h-BN (monolayer, free-standing), defect: P_N by rev-vdW-DF2 (remark: depends on the cell's size; not checked against measurements) => formation energy when neutral (from black P and N2 gas) 4.04 eV
sodium atom replacing tungsten in a free-standing 2H-WS2 monolayer by HSE06 hybrid DFT (remark: not checked against measurements) => zero-charge formation energy from bcc Na and bcc W metals 5.82 eV
fluorine atom replacing sulfur in a free-standing 2H-MoS2 monolayer by rev-vdW-DF2 (remark: not checked against measurements) => E_f (q = 0) relative to F2 gas and α-S -0.40 eV
NH_Se defect in free-standing single-layer 2H-WSe2 by HSE06 hybrid DFT (remark: a lower bound, as the guest's own compounds aren't counted; not checked against measurements) => formation energy of the defect in its neutral state, W-rich, with N from N2 gas and H from H2 gas -1.02 eV, formation energy of the defect in its neutral state, Se-rich, with N from N2 gas and H from H2 gas -0.05 eV
vacancy of In beside a vacancy of Se in free-standing monolayer InSe by rev-vdW-DF2 (remark: not checked against measurements) => formation energy in the 0 charge state from solid In and solid Se 3.47 eV, neutral-state formation energy at the In-rich chemical potential limit 2.58 eV, neutral-state formation energy at the Se-rich chemical potential limit 2.58 eV
substrate-free 1L 2H-MoSe2 containing an intralayer Li interstitial by HSE06 hybrid DFT (remark: the same atoms are lower as another defect; not checked against measurements) => formation energy of the neutral defect relative to bulk bcc Li 2.64 eV
H on Se's site in free-standing monolayer 1T-SnSe2 by r2SCAN+rVV10 (remark: depends on the cell's size; not checked against measurements) => ΔHf(q = 0) vs H2 gas and solid Se 1.68 eV
SH_Te defect in free-standing single-layer 2H-MoTe2 by rev-vdW-DF2 (remark: a lower bound, as the guest's own compounds aren't counted; not checked against measurements) => formation energy when neutral (Mo-rich, with S from α-S and H from H2 gas) -0.40 eV, formation energy when neutral (Te-rich, with S from α-S and H from H2 gas) -0.14 eV